{"compound": "tetragonal YCo2P2", "space_group": "I4/mmm", "system": "biaxial ε_∥ = -2.4%, (100) plane", "method": "vdW-DF-cx", "net magnetic moment μ [μ_B/atom]": 0.25}
{"compound": "rhombohedral CuMn2SnO6", "space_group": "R3", "method": "DFT-r2SCAN", "net magnetic moment μ [μ_B/atom]": 0.70}
{"compound": "cubic VAu7", "space_group": "Fm-3m", "system": "same cell size and shape as VRh7", "method": "r2SCAN+rVV10", "net magnetic moment μ [μ_B/atom]": 0.44}
{"compound": "rhombohedral NbAgCo3Ni", "space_group": "R3m", "system": "(0001) in-plane biaxial strain of +1.5%, no out-of-plane cell relaxation", "method": "DFT-r2SCAN", "net magnetic moment μ [μ_B/atom]": 0.72}
{"compound": "CrTiSi3C5", "space_group": "P3m1", "method": "N12", "net magnetic moment μ [μ_B/atom]": 0.20}
{"compound": "tetragonal Ba2CrVSO5", "space_group": "I4mm", "method": "DFT-r2SCAN", "remark": "not the ground state", "net magnetic moment μ [μ_B/atom]": 0.30}
{"compound": "rhombohedral NiCrF6", "space_group": "R-3", "method": "PBEsol0", "net magnetic moment μ [μ_B/atom]": 0.00}
{"compound": "LaMn2Ge2N", "space_group": "Cmmm", "system": "+2% biaxial strain in the (001) plane, other dimensions held", "method": "DFT-PBEsol", "net magnetic moment μ [μ_B/atom]": 0.00}
{"compound": "CaFe2I6", "space_group": "C2/m", "method": "DFT-HSE06", "net magnetic moment μ [μ_B/atom]": 0.89}
{"compound": "cubic MnAl", "space_group": "Pm-3m", "system": "biaxial ε_∥ = +1.6%, (110) plane", "method": "DFT-PBEsol", "net magnetic moment μ [μ_B/atom]": 0.93}
{"compound": "FeCo2AlC", "space_group": "P4/mmm", "system": "+1% biaxial strain in the (100) plane", "method": "DFT-PBEsol", "net magnetic moment μ [μ_B/atom]": 0.20}
{"compound": "rhombohedral V2O3", "system": "(10-10) in-plane biaxial strain of -3.6%, no out-of-plane cell relaxation", "method": "DFT-HSE06", "net magnetic moment μ [μ_B/atom]": 0.80}
{"compound": "cubic CoMn7", "space_group": "Fm-3m", "system": "same cell size and shape as CoNi7", "method": "TM", "net magnetic moment μ [μ_B/atom]": 0.36}
{"compound": "hexagonal ZrVAs2", "space_group": "P6_3mc", "system": "same cell size and shape as ZrTiAs2", "method": "DFT-r2SCAN", "net magnetic moment μ [μ_B/atom]": 0.54}
{"compound": "trigonal Ta2Mo2Se5Te3", "space_group": "P3m1", "method": "DFT (LDA)", "net magnetic moment μ [μ_B/atom]": 0.00}
{"compound": "tetragonal GdCuOSe", "space_group": "P4/nmm", "system": "under uniaxial strain of +2.25% in the [100] direction", "method": "DFT-PBEsol", "net magnetic moment μ [μ_B/atom]": 1.75}
{"compound": "tetragonal Ag2CdVTe4", "space_group": "I-42m", "system": "under uniaxial strain of -1% in the [001] direction", "method": "DFT-HSE06", "net magnetic moment μ [μ_B/atom]": 0.13}
{"compound": "monoclinic Li2CdTi6C3", "space_group": "Cm", "method": "vdW-DF-C09", "net magnetic moment μ [μ_B/atom]": 0.06}
{"compound": "orthorhombic CoFeB2", "space_group": "Amm2", "method": "DFT-r2SCAN", "net magnetic moment μ [μ_B/atom]": 0.29}
{"compound": "TiAu2", "space_group": "I4/mmm", "system": "-1.2% biaxial strain in the (100) plane", "method": "DFT-PBEsol", "net magnetic moment μ [μ_B/atom]": 0.08}
{"compound": "SrEuIr4Ge4", "space_group": "Cmmm", "method": "DFT (LDA)", "net magnetic moment μ [μ_B/atom]": 0.69}
{"compound": "rhombohedral Ba2LaRuO6", "space_group": "R-3", "system": "under uniaxial strain of +2% in the [11-20] direction", "method": "optB88-vdW", "remark": "not the ground state", "net magnetic moment μ [μ_B/atom]": 0.30}
{"compound": "tetragonal Gd3ZrO", "space_group": "P-4m2", "system": "under uniaxial strain of -1.5% in the [001] direction", "method": "LDA+U", "net magnetic moment μ [μ_B/atom]": 0.00}
{"compound": "orthorhombic BaCu3O4", "space_group": "Cmmm", "system": "biaxial ε_∥ = +2%, (010) plane", "method": "DFT-HSE06", "remark": "doubtful", "net magnetic moment μ [μ_B/atom]": 0.12}
{"compound": "cubic IrNi", "space_group": "Pm-3m", "system": "same cell size and shape as IrAl", "method": "DFT (LDA)", "net magnetic moment μ [μ_B/atom]": 0.00}
{"compound": "VSeBr", "space_group": "P21/m", "system": "at 6 GPa", "method": "r2SCAN+D3(BJ)+SOC", "net magnetic moment μ [μ_B/atom]": 0.67}
{"compound": "NdIr2", "space_group": "Fd-3m", "method": "DFT-HSE06", "net magnetic moment μ [μ_B/atom]": 1.05, "experiment": "saturation moment per atom 0.49 μB (cubic Laves)"}
{"compound": "monoclinic CoGe2I6", "space_group": "C2/m", "method": "DFT-PBEsol", "net magnetic moment μ [μ_B/atom]": 0.33}
{"compound": "tetragonal Sc3Co2Ga", "space_group": "P4/mmm", "system": "under uniaxial strain of -3.6% in the [001] direction", "method": "DFT-r2SCAN", "net magnetic moment μ [μ_B/atom]": 0.18}
{"compound": "hexagonal TiBiS2", "space_group": "P-6m2", "system": "[11-20], [0001] shear strain component = +5.4%", "method": "DFT-r2SCAN", "net magnetic moment μ [μ_B/atom]": 0.23}
{"compound": "monoclinic HfVS4", "space_group": "P2/m", "method": "AM05+SOC", "net magnetic moment μ [μ_B/atom]": 0.17}
{"compound": "PrInSe2", "space_group": "Amm2", "method": "HSE12s", "net magnetic moment μ [μ_B/atom]": 0.51}